We ran optB88-vdW on a neutral missing Se atom (site 4 of 5) in W3NbS3Se5 (space group Pm) (24-atom cell, chemical potentials of the pure elements) (remark: doubtful: it includes the strain energy of another functional's geometry) and found that its defect formation enthalpy ΔH_f is 2.50 eV.